Simulation summary

RPBE-D3//r²SCAN+rVV10 gives Ti(OiPr)4 adsorbed on bare rutile SnO2(110) (coverage 0.58 per nm², intact) (remark: not checked against measurements; depends on the slab's thickness) an adsorption energy (negative if bound) of -2.45 eV. RPBE-D3//r²SCAN+rVV10 gives HBr on the hydroxylated (0001) surface of hexagonal La2O3 carrying 10.0 OH groups per nm² (coverage 0.83 per nm², intact) (remark: not checked against measurements; one of several forms of this termination; the surface is metastable, as it has a lower form; at best metastable, as a reacted form is lower in r2SCAN+rVV10) an adsorption energy (negative if bound) of -0.25 eV. RPBE-D3//r²SCAN+rVV10 gives H adatom on Br-terminated Si(100)-(2×1) (one Br per dimer atom) (coverage 0.85 per nm²) (remark: not checked against measurements; a bond of the surface opens) an adsorption energy (negative if bound) of -1.20 eV and an adsorption energy (against half a free H2 molecule) of 1.08 eV. RPA@PBEsol//r²SCAN+rVV10 predicts that NH3 adsorbate on Cl-modified α-cristobalite SiO2(101) (Cl: 4.9 nm⁻²) (coverage 0.61 per nm², intact) (remark: not checked against measurements) has an adsorption energy (negative if bound) of -0.19 eV. r²SCAN+rVV10//rev-vdW-DF2 gives CH3 adsorbed on Al/Ni-terminated NiAl(110) precovered with 5.3 CH3 per nm² (0.94 nm² cell) (remark: the same calculation in rev-vdW-DF2 missed its lab check on clean surfaces) an adsorption energy (negative if bound) of -1.75 eV and a change in adsorption energy from the clean surface (positive if weaker) of -0.06 eV. r²SCAN+rVV10 gives MgCp2 adsorbed on bare Ir(111) (coverage 0.98 per nm², intact) (remark: this method missed its lab check; partly dissociated, with a bond stretched by over 18%) an adsorption energy (negative if bound) of -2.09 eV. RPBE//rev-vdW-DF2 predicts that AlI(N(CH3)2)2 adsorbed on the mixed Al–Sc termination of Al3Sc(111) (remark: the same calculation in rev-vdW-DF2 missed its lab check; some starts fell apart, so it may be short-lived) has an adsorption energy (negative if bound) of -0.58 eV and a formation energy (against Al(s), CH4(g), NH3(g), HI(g) and H2(g)) of 2.72 eV. RPA@PBEsol//r²SCAN+rVV10 gives atomic O adsorbed on bare Ta(110) (coverage 0.81 per nm²) (remark: not checked against measurements) an adsorption energy (negative if bound) of -7.45 eV. vdW-DF2 gives C2H6 adsorbed on the clean TiN(100) surface (coverage 0.86 per nm², intact) (remark: the same calculation in r2SCAN+rVV10 missed its lab check) an adsorption energy (negative if bound) of -0.24 eV. optB88-vdW//rev-vdW-DF2 predicts that SiH3Cl(ads) on Si-terminated TiSi2(111), C54 phase (remark: the same calculation in rev-vdW-DF2 missed its lab check; a pose with a barely broken bond is lower; some starts fell apart, so it may be short-lived) has an adsorption energy (negative if bound) of -0.35 eV and a formation energy (against SiH4(g), HCl(g) and H2(g)) of -1.14 eV. optB88-vdW//rev-vdW-DF2 gives CH3NH2 adsorbed on Co/Si-terminated CoSi(100) (remark: the same calculation in rev-vdW-DF2 missed its lab check) an adsorption energy (negative if bound) of -1.45 eV and a formation energy (against CH4(g), NH3(g) and H2(g)) of -0.42 eV. optB88-vdW//rev-vdW-DF2 gives SiBr2 adsorbed on Si-terminated Mo3Si(110) (remark: the same calculation in rev-vdW-DF2 missed its lab check; some starts fell apart, so it may be short-lived) an adsorption energy (negative if bound) of -2.47 eV and a formation energy (against HBr(g), SiH4(g) and H2(g)) of -2.74 eV. RPBE-D3//r²SCAN+rVV10 predicts that HfCl4/Si0.5Ge0.5(100) with OH bonded to the dimer Si and H bonded to the dimer Ge, alternating from side to side along the row (coverage 0.82 per nm², intact) (remark: not checked against measurements; one random arrangement of the alloy) has an adsorption energy (negative if bound) of -1.00 eV. r²SCAN+rVV10 predicts that SiMe3Cl adsorbed on 4H-SiC(0001), with one H on each top Si atom (coverage 1.02 per nm², intact) (remark: not checked against measurements) has an adsorption energy (negative if bound) of -0.28 eV. HSE06-D3//r²SCAN+rVV10 predicts that 2,2,6,6-tetramethyl-3,5-heptanedione (enol) adsorbed on bare Cu2O(111) (coverage 0.81 per nm², intact) (remark: at best metastable, as a reacted form is lower in r2SCAN+rVV10) has an adsorption energy (negative if bound) of -1.64 eV. RPBE-D3//r²SCAN+rVV10 gives benzaldehyde adsorbed on amorphous Si2N2O with 1.7 NH2, 3.4 OH and 3.4 NH per nm² (coverage 0.85 per nm², intact) (remark: not checked against measurements; one small patch, and a learned potential made the glass; the surface is metastable, as it has a lower form) an adsorption energy (negative if bound) of -0.82 eV. RPBE//rev-vdW-DF2 gives CH3CHCH2 adsorbed on Ru(10-11) (remark: the same calculation in rev-vdW-DF2 missed its lab check) an adsorption energy (negative if bound) of -0.57 eV and a formation energy (against CH4(g) and H2(g)) of 2.47 eV. ωB97M-V//r²SCAN+rVV10 predicts that SiMe3(NEt2) adsorbed on hydroxylated monoclinic HfO2(-111), with 2.3 terminal OH and 2.3 bridging OH per nm² (coverage 0.76 per nm², intact) (remark: not checked against measurements) has an adsorption energy (negative if bound) of -1.10 eV. RPBE//rev-vdW-DF2 gives the SiH4 adsorbate on Rh(111) precovered with acetylacetonate (acac) at an areal density of 1.9 nm⁻² (1.57 nm² cell, acac: acetylacetonate) (remark: the same calculation in rev-vdW-DF2 missed its lab check on clean surfaces; an adsorbed state may be short-lived; it may split as it lands) an adsorption energy (negative if bound) of 0.37 eV. r²SCAN+rVV10 gives (benzene)(1,3-cyclohexadiene)ruthenium adsorbed on bare α-MoO3(010) (coverage 0.77 per nm², intact) (remark: not checked against measurements; the program warned about an electronic state; the gap nearly closes, so it's sensitive to the cell and method) an adsorption energy (negative if bound) of -1.35 eV. RPBE//rev-vdW-DF2 gives H2O adsorbed on Si-terminated CoSi2(111) precovered with 10.8 O per nm² (1.12 nm² cell) (remark: the same calculation in rev-vdW-DF2 missed its lab check on clean surfaces; the surface itself rearranges; the layer rearranges into a lower form than its reference; the layer has a lower arrangement that the search missed; may include a further rebuilding of the surface) an adsorption energy (negative if bound) of -0.44 eV and a change in adsorption energy from the clean surface (positive if weaker) of -0.41 eV. RPBE//rev-vdW-DF2 predicts that MoOCl4 on Mo(110) (remark: the same calculation in rev-vdW-DF2 missed its lab check; some starts fell apart, so it may be short-lived) has an adsorption energy (negative if bound) of -3.88 eV and a formation energy (against Mo(s), HCl(g), H2O(g) and H2(g)) of -4.56 eV. RPBE//rev-vdW-DF2 predicts that iPr-dad adsorbed on Ni/Si-terminated NiSi(111) (iPr-dad: 1,4-diisopropyl-1,4-diazabutadiene) (remark: the same calculation in rev-vdW-DF2 missed its lab check; the surface itself rearranges) has an adsorption energy (negative if bound) of -1.28 eV and a formation energy (against CH4(g), NH3(g) and H2(g)) of 8.32 eV. r²SCAN+rVV10//rev-vdW-DF2 gives adsorbed CH3OH on ε-TaN(10-11) (N termination) (remark: the same calculation in rev-vdW-DF2 missed its lab check) an adsorption energy (negative if bound) of -1.66 eV and a formation energy (against CH4(g), H2O(g) and H2(g)) of -0.38 eV. rev-vdW-DF2//r²SCAN+rVV10 predicts that HfCp2Me2 adsorbed on β-Si3N4(0001) with 6.0 NH2 and 6.0 NH per nm² (coverage 0.67 per nm², intact) (remark: not checked against measurements) has an adsorption energy (negative if bound) of -0.58 eV. rev-vdW-DF2//r²SCAN+rVV10 gives Zr(NMe2)4 adsorbed on bare β-Ga2O3(010) (coverage 0.73 per nm², intact) (remark: not checked against measurements; partly dissociated, with a bond stretched by over 18%; the surface is metastable, as it has a lower form; a bond of the surface opens) an adsorption energy (negative if bound) of -4.88 eV. optB88-vdW//rev-vdW-DF2 gives AlCl3 on the Al-terminated CuAl2(001) slab (θ phase, initial Cu adatom density 21.9 per nm²) (1.46 nm² cell) (remark: the same calculation in rev-vdW-DF2 missed its lab check on clean surfaces; the surface itself rearranges; the layer rearranges into a lower form than its reference; an adsorbed state may be short-lived; the layer has a lower arrangement that the search missed; the layer is metastable) an adsorption energy (negative if bound) of -2.55 eV and a change in adsorption energy from the clean surface (positive if weaker) of -0.62 eV. r²SCAN+rVV10 gives SiMe3(NHSiMe3) adsorbed on fluorinated monoclinic ZrO2(-111), with 18.0 F per nm² (coverage 0.75 per nm², intact) (remark: not checked against measurements; the surface is metastable, as it has a lower form; a bond of the surface opens) an adsorption energy (negative if bound) of -0.85 eV. r²SCAN+rVV10 gives HCl/Nb(110), clean surface (coverage 0.81 per nm², intact) (remark: this method missed its lab check; at best metastable, as a reacted form is lower in r2SCAN+rVV10) an adsorption energy (negative if bound) of -0.36 eV. rev-vdW-DF2//r²SCAN+rVV10 gives bis(1-dimethylamino-2-methyl-2-propoxo)germanium adsorbed on hydroxylated α-Al2O3(0001), with 15.3 bridging OH per nm² (coverage 0.73 per nm², intact) (remark: not checked against measurements) an adsorption energy (negative if bound) of -1.11 eV. rev-vdW-DF2//r²SCAN+rVV10 predicts that trisilylamine adsorbed on a free monolayer of MoS2 (coverage 0.72 per nm², intact) (remark: not checked against measurements) has an adsorption energy (negative if bound) of -0.48 eV. RPBE//rev-vdW-DF2 gives SiF3I on a tetragonal MoSi2(110) surface terminated by both Mo and Si atoms (remark: the same calculation in rev-vdW-DF2 missed its lab check) an adsorption energy (negative if bound) of -0.05 eV and a formation energy (against HF(g), SiH4(g), HI(g) and H2(g)) of -4.03 eV.